cubic Au2YMg (Fm-3m); PBEsol (remark: doubtful: two programs disagree under PBEsol); electron-phonon coupling constant λ 0.613
TaMoAsP (Imm2), on the lattice of TaNbAsP; r2SCAN; electron-phonon coupling constant λ 0.323; electrons' mean free path at 300 K 7.558 nm